Computed values

ZrSiO4 in I41/amd, Sc on Zr's site
functional: r²SCAN with HSE06 band edges + a polaron self-interaction correction
remark: a charge may not be stable; such peaks were too low in GaN; this method missed its lab check on levels
emission peak energy for radiative electron capture in charge state 0: 4.50 eV

tetragonal P42/nmc phase of Hf$_{0.5}$Zr$_{0.5}$O$_2$ with Ca on 3.12% of the cation sublattice, 1.56% of O sites vacant for charge compensation and a further 1.56% vacant without compensation, no applied stress, one SQS realization with cell contents Zr$_{16}$Hf$_{15}$CaO$_{62}$
functional: r²SCAN+rVV10
average effective coordination number of O: 3.4
average bond length l$_{av}$ of O: 2.147 Å

extra Au atom on the Se side of free-standing Janus monolayer MoSSe in the 2H phase
functional: rev-vdW-DF2
remark: such values missed their lab check
(0/+1) level relative to the valence band maximum: -0.01 eV
(0/+1) level's depth below the conduction band minimum: 1.62 eV
ε(+1/0) − E$_{vac}$: -5.87 eV
(-1/0) level relative to the valence band maximum: 1.17 eV
(-1/0) level's depth below the conduction band minimum: 0.44 eV
ε(0/-1) − E$_{vac}$: -4.69 eV

hydroxylated monoclinic ZrO$_2$ ($\bar{1}$11) surface with a bridging OH density of 4.5 nm⁻², tricarbonyl(trimethylenemethane)ruthenium adsorbed on a full inhibitor layer of bis(dimethylamino)dimethylsilane (bound by SiMe2(NMe2)2 + H* → SiC4H12N* + C2H7N; 2.3 per nm²), less one molecule per cell,, A = 1.33 nm² per cell
functional: transition-state theory on rev-vdW-DF2//r²SCAN+rVV10
remark: not checked against measurements; with estimated vibrations
Arrhenius E$_{des}$ for intact molecular desorption at 250 °C: 0.75 eV
log10 of the rate constant for non-dissociative desorption in s⁻¹ at 150 °C: 8.2
log10 of the rate constant for non-dissociative desorption in s⁻¹ at 250 °C: 10.0
log10 of the rate constant for non-dissociative desorption in s⁻¹ at 350 °C: 11.1

the aqueous cleavage of the Ti-O bond of Ti(OH)3-OSi(OH)3 (a cluster model of a silicate of Ti) by HF, 3 further explicit waters, etchant at 1 mol/L, a path on which the metal first binds the new group
functional: B3LYP-D4/C-PCM
remark: this method missed its lab check; the metal has fewer neighbors than in many solids, so may react far more easily than its film; the metal may hold too few waters; ωB97M-V's barriers on metals are below measured ones; forms with a further bridge, which can be much lower, were left out
rise in G at 25 °C evaluated between the same two points as the ωB97M-V barrier: 36.0 kJ/mol

Al$_2$O$_3$-on-Al$_{0.25}$Ga$_{0.75}$N heterostructure with (0001) substrate orientation, mean line of the regular Ga atoms inside the Al0.25Ga0.75N in a stack
functional: HSE06 ΔSCF
remark: one small model of the interface; the glass has partly ordered
Ga 2p BE shift with respect to GaCl$_3$ vapour (energy zero: Al$_{0.25}$Ga$_{0.75}$N valence band maximum for the solid, vacuum level for the vapour): -11.24 eV

reaction TaH$_2$Cl(g) + e⁻ → TaHCl⁺(g) + H(g) + 2e⁻
functional: B2GP-PLYP-D3(BJ)//ωB97X-D3(BJ)
remark: not checked against measurements
thermochemical threshold at 0 K: 10.59 eV

hydrogen-terminated Ge(110) surface, reaction SnCl2(g) + H* → SnHCl2* (insertion in a surface bond) at a surface Ge atom, A = 1.36 nm² per surface cell
functional: rev-vdW-DF2//r²SCAN+rVV10
remark: not checked against measurements
energy barrier measured from the adsorbed state: 1.47 eV
ΔE‡ measured from the infinitely separated reactants: 0.87 eV
reverse activation energy: 1.28 eV

gas-phase DEA reaction H$_2$CN + e⁻ → CH$_2$⁻ + N, parent molecule: methaniminyl radical
functional: r²SCAN-D4//ωB97X-D3(BJ)
remark: not checked against measurements
thermochemical threshold at 0 K: 5.70 eV

Si–N bond-breaking reaction between OH⁻ and a cluster mimicking silicon nitride (Si(NH$_2$)$_2$(OH)-N(SiH$_3$)$_2$) under aqueous conditions, microsolvated by 3 extra waters, 1 mol/L etchant, associative route
functional: PBE0-D3(BJ)/SMD//B3LYP-D4
remark: this method missed its lab check; ωB97M-V's Si-N barriers are far below those from measured etch rates
ΔG‡(25 °C, largest rise from reactants or any earlier minimum): 64.7 kJ/mol
per-bond log10 TST rate (rate in s⁻¹) for 1 M etchant at T = 25 °C: 1.5

the gas-phase dissociative electron attachment e⁻ + OsI → Os + I⁻
functional: CCSD(T)//ωB97X-D3(BJ)
remark: not checked against measurements; includes a large, rough spin-orbit shift
thermochemical threshold at 0 K: -0.73 eV

amorphous In-Zn-O with In:Zn = 1:2, H on metal at an O vacancy holding two H (charge 0)
functional: r2SCAN meta-GGA
remark: such values missed their lab check, which had only other elements; a learned potential made the glass
²H nuclear quadrupole coupling constant C_Q (mean absolute value, 4 sites): 0.044 MHz
²H quadrupole coupling e²qQ/h (C_Q), smallest magnitude among 4 sites: 0.035 MHz
max abs(C_Q) for ²H over 4 sites: 0.055 MHz
spread (1 s.d.) in the absolute value of the nuclear quadrupole coupling constant C_Q of ²H among 4 sites: 0.009 MHz

gaseous InH3(NMe3), name: trihydrido(trimethylamine)indium
functional: ωB97X-D3(BJ)
q$_{Hirshfeld}$(In): 0.27 e
Hirshfeld charge on each terminal H atom bonded to the central In: -0.18 e
Hirshfeld charge on the trimethylamine ligand: 0.26 e

the aqueous oxidation of the Si-H bond of Si-H at a corner of a ten-atom cage cut from silicon and capped with H, as on a (111) face (a cluster model of silicon) by HO2⁻, 3 further explicit waters, etchant at 1 mol/L, multistep oxidation
functional: ωB97M-V/SMD//B3LYP-D4
remark: this method missed its lab check
electronic energy of the reactant complex relative to the isolated reactants: -25.8 kJ/mol
electronic energy of the first transition state (Si-O bond formation) relative to the separated reactants: -26.5 kJ/mol
electronic energy change on forming the intermediate adduct from the isolated reactants: -44.9 kJ/mol
E$_{el}$(product complex) − E$_{el}$(separated reactants): -467.2 kJ/mol

gas-phase dissociative ionization e⁻ + As(iPr)Cl2 → As(iPr)Cl + Cl⁺ + 2 e⁻
functional: PBE0-D3(BJ)//ωB97X-D3(BJ)
remark: not checked against measurements
thermochemical threshold at 0 K: 16.31 eV

a free-standing (101) film of 8 cation layers cut from polar orthorhombic (Pca21) HfO2, polar axis c, at -3% biaxial strain, with 1 × (OH⁻ added on the positive face and H⁺ added on the negative face) per 34 Å² cell
functional: LDA on r²SCAN+rVV10 geometries
remark: not checked against measurements
γ$_{surf}$ (mean of both faces, relative to the equally strained crystal and free H2O at 0 K): 1.29 J m-2
energy relative to the bulk monoclinic (P21/c) phase without strain and free H2O at 0 K: 436.1 meV per cation
energy of the corresponding bulk at the same strain with respect to unstrained monoclinic (P21/c) bulk: 91.5 meV per cation

interstitial Cu in amorphous TiO$_2$, charge q = +1, average of all cells
functional: r²SCAN+rVV10 on r²SCAN geometries
remark: not checked against measurements; a learned potential made the glass
effective migration barrier over 10 Å, measured from the lowest site: 1.14 eV

MgO (magnesium oxide), S-for-O substitution, defect conc. 1E20/cm³, charge 0
functional: HSE06 (partly with r²SCAN force constants) + T-matrix and Boltzmann transport
remark: the same calculation in r2SCAN missed its lab check
average inverse phonon lifetime due to defects at 2 THz: 0.13 ns⁻¹
average inverse phonon lifetime due to defects at 3 THz: 0.86 ns⁻¹
average inverse phonon lifetime due to defects at 4 THz: 3.8 ns⁻¹
average inverse phonon lifetime due to defects at 6 THz: 64 ns⁻¹
average inverse phonon lifetime due to defects at 8 THz: 190 ns⁻¹
average inverse phonon lifetime due to defects at 12 THz: 190 ns⁻¹

Ta3N5 in Cmcm, interstitial F
functional: HSE06 hybrid DFT
remark: a lower state may be missing; the guest may have taken a host atom's site; this method missed its lab check
(+1/+3) level relative to the valence band maximum: 0.90 eV
(+1/+3) level's depth below the conduction band minimum: 1.37 eV
(-1/+1) level relative to the valence band maximum: 1.32 eV
(-1/+1) level's depth below the conduction band minimum: 0.95 eV

alpha-aluminum oxide in R$\bar{3}$c, Zn-for-Al substitution, charge 0, spin 1/2, about C1 symmetry, nucleus: Al with 6 O at 1.85 to 1.96 Å, 1.89 Å from the atom with the most spin
functional: HSE06 hybrid DFT
remark: the isotropic part lacks core polarization
²⁷Al Fermi contact coupling A$_{iso}$: -11.4 MHz
axial part b of the aluminum-27 hyperfine interaction (A∥ = A$_{iso}$ + 2b): 0.48 MHz

Si(111):H with one H per top Si, etch step (*Si)2Si(OH)2 + H2O(g) + NH3(g) → (*Si)Si(OH)3 + *SiH + NH3(g) (H2O breaking the Si-Si back bond, with NH3 as the proton's relay; once the site has reacted with 1 H2O), surface area of 1.15 nm² per cell
functional: transition-state theory on HSE06-D3(BJ)//r²SCAN+rVV10
remark: r2SCAN+rVV10 missed its lab check on barriers; a higher saddle may lie on the way
log10(k/s⁻¹) from the adsorbed state at 25 °C: -7.3
log10(k/s⁻¹) from the adsorbed state at 250 °C: 0.9
log10(k/s⁻¹) from the adsorbed state at 600 °C: 5.3

a-In–Ga–Zn–O with cation ratio In:Ga:Zn = 4:2:3, O atom (neighbours Ga at 1.87 Å (which has 4 O), In at 2.13 Å (6 O), In at 2.16 Å (5 O)), defect-free quenched configuration #6
functional: HSE06 ΔSCF on r²SCAN geometries
remark: not checked against measurements; a learned potential made the glass
E$_B$(O 1s) − ⟨E$_B$(O 1s, defect-free film)⟩: 0.01 eV

Al(C$_2$H$_5$)$_2$Cl on Al-terminated Al$_3$Ta(110)
functional: RPBE//rev-vdW-DF2
remark: the same calculation in rev-vdW-DF2 missed its lab check; some starts fell apart, so it may be short-lived
surface binding energy of the adsorbate, E$_b$ (negative if bound): -0.52 eV
formation energy (reference phases: Al(s), CH$_4$(g), HCl(g), H$_2$(g)): 1.62 eV

SiMe3(OEt) adsorbed on α-cristobalite SiO2(101) with 4.9 single silanols per nm², non-dissociative adsorption, θ = 0.61 nm⁻²
functional: r²SCAN+rVV10
energy cost of deforming the surface to its adsorbed geometry: 0.11 eV
adsorbate distortion energy: 0.03 eV
interaction energy of the deformed adsorbate and surface: -1.01 eV
non-local van der Waals contribution to the adsorption energy: -0.35 eV

amorphous In-Zn-O with In:Zn = 1:5, Zn atom (neighbours O at 1.94, 1.95 and 1.95 Å; nearest metal Zn at 2.81 Å; 2.3 Å from the defect) at an O vacancy (charge +1; the missing O was bonded to 4 Zn; nearest metals Zn at 1.8 Å, Zn at 2.1 Å, Zn at 2.3 Å, Zn at 2.6 Å and Zn at 3.6 Å)
functional: HSE06 on r²SCAN geometries
remark: a learned potential made the glass; it may ionize in a larger cell; this form is never the stable one in HSE06
spin-up minus spin-down s-electron count in the atomic PAW sphere: 0.032 electrons
p-orbital spin population in the atom's PAW sphere: 0.036 electrons
d-projected spin population within the atomic PAW sphere: 0.005 electrons

anatase TiO$_2$ supercell of 8 formula units with 1 Ti replaced by Ca and 2 H added interstitially, lowest-energy configuration found, relaxed to zero stress, space group P1, parent anatase axes with a ≤ b, single domain at 0 K and constant strain
functional: DFT-LDA
remark: the same calculation in r2SCAN+rVV10 missed its lab check
static relative permittivity ε$_r$ (lowest principal value): 21.3
intermediate principal static dielectric constant: 33.1
largest principal component of the total (electronic + ionic) static dielectric tensor: 35.4

Mo(NH$_3$)F$_2$*-to-Mo(NH$_2$)(HF)F* conversion on Mo/N-terminated beta-Mo$_2$N(001)
functional: harmonic transition-state theory on r²SCAN+rVV10//rev-vdW-DF2
remark: the same calculation in rev-vdW-DF2 missed its lab check on barriers
log10 k$_{fwd}$ (s⁻¹) at 200 °C: 1.3
log10 k$_{fwd}$ (s⁻¹) at 300 °C: 3.2
log10 k$_{fwd}$ (s⁻¹) at 400 °C: 4.5
log10 of the reverse rate constant in s⁻¹ at 300 °C: 11.4

gaseous Ag(CO), name: carbonylsilver
functional: ωB97M-V//ωB97X-D3(BJ)
remark: not checked against measurements
ionisation energy (vertical): 6.79 eV
adiabatic ionization energy: 6.31 eV
VEA: 0.92 eV
AEA (anion consists of loosely bound fragments): 1.11 eV
negative-ion vertical detachment energy (ion made up of loosely held fragments): 1.13 eV

ZrBr (zirconium monobromide) in R$\bar{3}$m, r2SCAN-optimized geometry
functional: HSE06 + Boltzmann transport with a constant relaxation time
remark: the same calculation in r2SCAN missed its lab check on Hall coefficients for a constant mean free path; without dispersion, so weakly bound layers or chains may lie too far apart; its Fermi surface is small, so slight doping could change this greatly; it has a gap, or nearly one, in some functional, so may be no metal; the mean Hall coefficient's sign depends on the scattering that is assumed; so anisotropic that a polycrystal's value can lie far from the mean; numerically unsure, as it hardly conducts in one direction
ordinary Hall coefficient for B ∥ a and ω$_{cτ}$ ≪ 1 at 295 K (R$_H$ < 0 for electrons): 67.5 ×10⁻¹⁰ m³/C
low-field ordinary R$_H$ (295 K, H ∥ c): 621 ×10⁻¹⁰ m³/C
ordinary ⟨R$_H$⟩ (295 K, B → 0, orientation average): 252 ×10⁻¹⁰ m³/C

homogeneous gas reaction in which MoOCl$_4$ and SiH$_2$Cl$_2$ swap ligands to yield MoH(O)Cl$_3$ and SiHCl$_3$
functional: transition-state theory with Eckart tunneling on PW6B95-D3(BJ)//ωB97X-D3(BJ)
remark: not checked against measurements
log10 of the bimolecular rate constant in cm³/(molecule·s) at 100 °C (high-pressure limit): -23.9
log10 of the bimolecular rate constant in cm³/(molecule·s) at 200 °C (high-pressure limit): -22.1
log10 of the bimolecular rate constant in cm³/(molecule·s) at 300 °C (high-pressure limit): -20.9
log10 of the bimolecular rate constant in cm³/(molecule·s) at 400 °C (high-pressure limit): -20.0

an isolated pair of neutral O and W atoms, lowest electronic state found, classical scattering by the repulsive part of the potential, by centre-of-mass energy
functional: scalar-relativistic CCSD(T)
remark: not checked against measurements
transport cross-section σ$_{tr}$ at E = 100 eV: 2.71 Å²
transport cross-section σ$_{tr}$ at E = 300 eV: 1.72 Å²
transport cross-section σ$_{tr}$ at E = 1000 eV: 0.913 Å²
transport cross-section σ$_{tr}$ at E = 3000 eV: 0.445 Å²

ZnInGaO$_4$ (indium gallium zinc oxide) in R3m, Zr-for-Zn substitution
functional: r2SCAN meta-GGA
Q$_{Bader}$(Zr), q = +2: 2.59 e